DFT results

Compound; Symmetry; System; Theory; Closest platinum–sulfur distance, charge state 0 [Å]; Pt off-site displacement, q = 0 [Å]; Closest platinum–sulfur distance, charge state -1 [Å]; Pt off-site displacement, q = -1 [Å]; Closest platinum–sulfur distance, charge state -2 [Å]; Pt off-site displacement, q = -2 [Å]
3R-MoS2; R3m, rhombohedral; substitutional platinum on the molybdenum site (PtMo); DD-RSH-CAM; 2.31; 0.60; 2.31; 0.66; 2.30; 0.68